Computed values

When BaNb2F12 (P1) is calculated with r2SCAN shifted to the HSE06 gap, the E_onset (direct absorption, α = 1/μm) is 7.04 eV, the calculated energy difference ΔE (absorption onset minus band gap) is 0.10 eV, the E_onset (direct absorption, α = 10/μm) is 7.54 eV, the direct absorption coefficient at 589 nm is 0.00 per μm and the ideal solar cell efficiency for a 0.5 μm thick absorber with direct absorption only is 0.0 %.

We ran r2SCAN shifted to the HSE06 gap on Pb2MgPuO8 (Cmmm) and found that its E_onset (direct absorption, α = 1/μm) is 2.94 eV, its calculated energy difference ΔE (absorption onset minus band gap) is 0.29 eV, its E_onset (direct absorption, α = 10/μm) is 3.77 eV, its direct absorption coefficient at 589 nm is 0.00 per μm and its ideal solar cell efficiency for a 0.5 μm thick absorber with direct absorption only is 4.6 %.

When SrCd(OH)2Cl2 (P3m1) is calculated with r2SCAN+rVV10 shifted to the HSE06 gap, the E_onset (direct absorption, α = 1/μm) is 5.01 eV, the calculated energy difference ΔE (absorption onset minus band gap) is 0.27 eV, the E_onset (direct absorption, α = 10/μm) is 5.57 eV, the direct absorption coefficient at 589 nm is 0.00 per μm and the ideal solar cell efficiency for a 0.5 μm thick absorber with direct absorption only is 0.0 %.

We ran r2SCAN shifted to the HSE06 gap on Cs5Au4Br (Immm) and found that its E_onset (direct absorption, α = 1/μm) is 2.83 eV, its calculated energy difference ΔE (absorption onset minus band gap) is 0.02 eV, its E_onset (direct absorption, α = 10/μm) is 3.08 eV, its direct absorption coefficient at 589 nm is 0.00 per μm and its ideal solar cell efficiency for a 0.5 μm thick absorber with direct absorption only is 6.5 %.

When BaCa2In6O12 (P-6) is calculated with r2SCAN shifted to the HSE06 gap, the E_onset (direct absorption, α = 1/μm) is 3.89 eV, the calculated energy difference ΔE (absorption onset minus band gap) is 0.28 eV, the E_onset (direct absorption, α = 10/μm) is 4.62 eV, the direct absorption coefficient at 589 nm is 0.00 per μm and the ideal solar cell efficiency for a 0.5 μm thick absorber with direct absorption only is 0.2 %.

We ran r2SCAN+rVV10 shifted to the HSE06 gap on C28H26CuN4O6 (P-1) and found that its E_onset (direct absorption, α = 1/μm) is 4.46 eV, its calculated energy difference ΔE (absorption onset minus band gap) is 0.40 eV, its E_onset (direct absorption, α = 10/μm) is 5.05 eV, its direct absorption coefficient at 589 nm is 0.00 per μm and its ideal solar cell efficiency for a 0.5 μm thick absorber with direct absorption only is 0.0 %.

When K2CaCuBr5 (Cmc21) is calculated with r2SCAN+rVV10 shifted to the HSE06 gap, the E_onset (direct absorption, α = 1/μm) is 3.91 eV, the calculated energy difference ΔE (absorption onset minus band gap) is 0.08 eV, the E_onset (direct absorption, α = 10/μm) is 5.38 eV, the direct absorption coefficient at 589 nm is 0.00 per μm and the ideal solar cell efficiency for a 0.5 μm thick absorber with direct absorption only is 0.1 %.

We ran r2SCAN shifted to the HSE06 gap on orthorhombic Eu2TiO5 and found that its E_onset (direct absorption, α = 1/μm) is 3.46 eV, its calculated energy difference ΔE (absorption onset minus band gap) is 0.05 eV, its E_onset (direct absorption, α = 10/μm) is 3.70 eV, its direct absorption coefficient at 589 nm is 0.00 per μm and its ideal solar cell efficiency for a 0.5 μm thick absorber with direct absorption only is 1.4 %.

We ran r2SCAN+rVV10 shifted to the HSE06 gap on C7H6BrNO (P212121) and found that its E_onset (direct absorption, α = 1/μm) is 4.01 eV, its calculated energy difference ΔE (absorption onset minus band gap) is 0.16 eV, its E_onset (direct absorption, α = 10/μm) is 4.05 eV, its direct absorption coefficient at 589 nm is 0.00 per μm and its ideal solar cell efficiency for a 0.5 μm thick absorber with direct absorption only is 0.0 %.

When perovskite KCuF3 (I4/mcm) is calculated with r2SCAN shifted to the HSE06 gap, the E_onset (direct absorption, α = 1/μm) is 4.47 eV, the calculated energy difference ΔE (absorption onset minus band gap) is 0.04 eV, the E_onset (direct absorption, α = 10/μm) is 4.47 eV, the direct absorption coefficient at 589 nm is 0.00 per μm and the ideal solar cell efficiency for a 0.5 μm thick absorber with direct absorption only is 0.0 %.

We ran r2SCAN shifted to the HSE06 gap on La3YSc4O12 (Pm) and found that its E_onset (direct absorption, α = 1/μm) is 6.05 eV, its calculated energy difference ΔE (absorption onset minus band gap) is 0.13 eV, its E_onset (direct absorption, α = 10/μm) is 6.36 eV, its direct absorption coefficient at 589 nm is 0.00 per μm and its ideal solar cell efficiency for a 0.5 μm thick absorber with direct absorption only is 0.0 %.

We ran r2SCAN+rVV10 shifted to the HSE06 gap on C11H16O3 (C2221) and found that its E_onset (direct absorption, α = 1/μm) is 7.70 eV, its calculated energy difference ΔE (absorption onset minus band gap) is 0.03 eV, its E_onset (direct absorption, α = 10/μm) is 8.33 eV, its direct absorption coefficient at 589 nm is 0.00 per μm and its ideal solar cell efficiency for a 0.5 μm thick absorber with direct absorption only is 0.0 %.

When Tl3PO3S (P6_3) is calculated with r2SCAN+rVV10 shifted to the HSE06 gap, the E_onset (direct absorption, α = 1/μm) is 3.32 eV, the calculated energy difference ΔE (absorption onset minus band gap) is 0.21 eV, the E_onset (direct absorption, α = 10/μm) is 3.55 eV, the direct absorption coefficient at 589 nm is 0.00 per μm and the ideal solar cell efficiency for a 0.5 μm thick absorber with direct absorption only is 2.0 %.

We ran r2SCAN+rVV10 shifted to the HSE06 gap on ZrNBr (Pmmn) and found that its E_onset (direct absorption, α = 1/μm) is 2.89 eV, its calculated energy difference ΔE (absorption onset minus band gap) is 0.00 eV, its E_onset (direct absorption, α = 10/μm) is 4.32 eV, its direct absorption coefficient at 589 nm is 0.00 per μm and its ideal solar cell efficiency for a 0.5 μm thick absorber with direct absorption only is 5.8 %.

When LuSF (R-3m) is calculated with r2SCAN shifted to the HSE06 gap, the E_onset (direct absorption, α = 1/μm) is 4.32 eV, the calculated energy difference ΔE (absorption onset minus band gap) is 0.94 eV, the E_onset (direct absorption, α = 10/μm) is 4.44 eV, the direct absorption coefficient at 589 nm is 0.00 per μm and the ideal solar cell efficiency for a 0.5 μm thick absorber with direct absorption only is 0.0 %.

We ran r2SCAN shifted to the HSE06 gap on NaLiO2 (P6_3/mmc) and found that its E_onset (direct absorption, α = 1/μm) is 3.73 eV, its calculated energy difference ΔE (absorption onset minus band gap) is 0.02 eV, its E_onset (direct absorption, α = 10/μm) is 6.65 eV, its direct absorption coefficient at 589 nm is 0.00 per μm and its ideal solar cell efficiency for a 0.5 μm thick absorber with direct absorption only is 0.4 %.

We ran r2SCAN+rVV10 shifted to the HSE06 gap on C6H16F4N2Si (P21) and found that its E_onset (direct absorption, α = 1/μm) is 8.55 eV, its calculated energy difference ΔE (absorption onset minus band gap) is 0.30 eV, its E_onset (direct absorption, α = 10/μm) is 8.97 eV, its direct absorption coefficient at 589 nm is 0.00 per μm and its ideal solar cell efficiency for a 0.5 μm thick absorber with direct absorption only is 0.0 %.

We ran r2SCAN+U shifted to the HSE06 gap on Fe(SO4)F (C2/c) and found that its E_onset (direct absorption, α = 1/μm) is 3.89 eV, its calculated energy difference ΔE (absorption onset minus band gap) is 0.02 eV, its E_onset (direct absorption, α = 10/μm) is 4.00 eV, its direct absorption coefficient at 589 nm is 0.00 per μm and its ideal solar cell efficiency for a 0.5 μm thick absorber with direct absorption only is 0.1 %.

When Na2HPO3 (P2_1/c) is calculated with r2SCAN shifted to the HSE06 gap, the E_onset (direct absorption, α = 1/μm) is 7.85 eV, the calculated energy difference ΔE (absorption onset minus band gap) is 0.25 eV, the E_onset (direct absorption, α = 10/μm) is 8.29 eV, the direct absorption coefficient at 589 nm is 0.00 per μm and the ideal solar cell efficiency for a 0.5 μm thick absorber with direct absorption only is 0.0 %.

When Na5AlO4 (Pbca) is calculated with r2SCAN shifted to the HSE06 gap, the E_onset (direct absorption, α = 1/μm) is 4.60 eV, the calculated energy difference ΔE (absorption onset minus band gap) is 0.43 eV, the E_onset (direct absorption, α = 10/μm) is 5.05 eV, the direct absorption coefficient at 589 nm is 0.00 per μm and the ideal solar cell efficiency for a 0.5 μm thick absorber with direct absorption only is 0.0 %.

We ran r2SCAN shifted to the HSE06 gap on KCaAl2F9 (C222_1) and found that its E_onset (direct absorption, α = 1/μm) is 10.09 eV, its calculated energy difference ΔE (absorption onset minus band gap) is 0.34 eV, its E_onset (direct absorption, α = 10/μm) is 10.72 eV, its direct absorption coefficient at 589 nm is 0.00 per μm and its ideal solar cell efficiency for a 0.5 μm thick absorber with direct absorption only is 0.0 %.

When RbK3Os2O6 (P-3) is calculated with r2SCAN shifted to the HSE06 gap, the E_onset (direct absorption, α = 1/μm) is 3.24 eV, the calculated energy difference ΔE (absorption onset minus band gap) is 0.02 eV, the E_onset (direct absorption, α = 10/μm) is 3.27 eV, the direct absorption coefficient at 589 nm is 0.00 per μm and the ideal solar cell efficiency for a 0.5 μm thick absorber with direct absorption only is 0.7 %.

When CaCO3·6H2O (C2/c) is calculated with r2SCAN+rVV10 shifted to the HSE06 gap, the E_onset (direct absorption, α = 1/μm) is 8.17 eV, the calculated energy difference ΔE (absorption onset minus band gap) is 1.16 eV, the E_onset (direct absorption, α = 10/μm) is 8.55 eV, the direct absorption coefficient at 589 nm is 0.00 per μm and the ideal solar cell efficiency for a 0.5 μm thick absorber with direct absorption only is 0.0 %.

We ran r2SCAN+rVV10 shifted to the HSE06 gap on C2H8INS (P2_1/c) and found that its E_onset (direct absorption, α = 1/μm) is 5.28 eV, its calculated energy difference ΔE (absorption onset minus band gap) is 0.16 eV, its E_onset (direct absorption, α = 10/μm) is 5.63 eV, its direct absorption coefficient at 589 nm is 0.00 per μm and its ideal solar cell efficiency for a 0.5 μm thick absorber with direct absorption only is 0.0 %.

When C16H11ClN2OS2 (P-1) is calculated with r2SCAN+rVV10 shifted to the HSE06 gap, the E_onset (direct absorption, α = 1/μm) is 3.18 eV, the calculated energy difference ΔE (absorption onset minus band gap) is 0.04 eV, the E_onset (direct absorption, α = 10/μm) is 3.33 eV, the direct absorption coefficient at 589 nm is 0.00 per μm and the ideal solar cell efficiency for a 0.5 μm thick absorber with direct absorption only is 2.8 %.

We ran r2SCAN shifted to the HSE06 gap on Gd4Zr3O12 (P-1) and found that its E_onset (direct absorption, α = 1/μm) is 5.79 eV, its calculated energy difference ΔE (absorption onset minus band gap) is 0.15 eV, its E_onset (direct absorption, α = 10/μm) is 6.22 eV, its direct absorption coefficient at 589 nm is 0.00 per μm and its ideal solar cell efficiency for a 0.5 μm thick absorber with direct absorption only is 0.0 %.

When Li2TlSbCl6 (R-3) is calculated with r2SCAN+rVV10 shifted to the HSE06 gap, the E_onset (direct absorption, α = 1/μm) is 3.61 eV, the calculated energy difference ΔE (absorption onset minus band gap) is 0.07 eV, the E_onset (direct absorption, α = 10/μm) is 3.94 eV, the direct absorption coefficient at 589 nm is 0.00 per μm and the ideal solar cell efficiency for a 0.5 μm thick absorber with direct absorption only is 0.8 %.

We ran r2SCAN+rVV10 shifted to the HSE06 gap on Cs3Ce2YS6 (C2/m) and found that its E_onset (direct absorption, α = 1/μm) is 2.94 eV, its calculated energy difference ΔE (absorption onset minus band gap) is 0.15 eV, its E_onset (direct absorption, α = 10/μm) is 5.25 eV, its direct absorption coefficient at 589 nm is 0.00 per μm and its ideal solar cell efficiency for a 0.5 μm thick absorber with direct absorption only is 4.6 %.

We ran r2SCAN+rVV10 shifted to the HSE06 gap on C8H4N2 (P2_1/c) and found that its E_onset (direct absorption, α = 1/μm) is 4.11 eV, its calculated energy difference ΔE (absorption onset minus band gap) is 0.00 eV, its E_onset (direct absorption, α = 10/μm) is 4.27 eV, its direct absorption coefficient at 589 nm is 0.00 per μm and its ideal solar cell efficiency for a 0.5 μm thick absorber with direct absorption only is 0.0 %.

We ran r2SCAN shifted to the HSE06 gap on K2Na3P3O10 (C2/c) and found that its E_onset (direct absorption, α = 1/μm) is 7.80 eV, its calculated energy difference ΔE (absorption onset minus band gap) is 1.49 eV, its E_onset (direct absorption, α = 10/μm) is 8.64 eV, its direct absorption coefficient at 589 nm is 0.00 per μm and its ideal solar cell efficiency for a 0.5 μm thick absorber with direct absorption only is 0.0 %.

We ran r2SCAN+U shifted to the HSE06 gap on MnP3O9 (P-1) and found that its E_onset (direct absorption, α = 1/μm) is 3.45 eV, its calculated energy difference ΔE (absorption onset minus band gap) is 0.11 eV, its E_onset (direct absorption, α = 10/μm) is 4.43 eV, its direct absorption coefficient at 589 nm is 0.00 per μm and its ideal solar cell efficiency for a 0.5 μm thick absorber with direct absorption only is 1.4 %.

When MnFe3Cr2(PO4)6 (P1) is calculated with r2SCAN+U shifted to the HSE06 gap, the E_onset (direct absorption, α = 1/μm) is 3.76 eV, the calculated energy difference ΔE (absorption onset minus band gap) is 0.80 eV, the E_onset (direct absorption, α = 10/μm) is 4.67 eV, the direct absorption coefficient at 589 nm is 0.00 per μm and the ideal solar cell efficiency for a 0.5 μm thick absorber with direct absorption only is 1.0 %.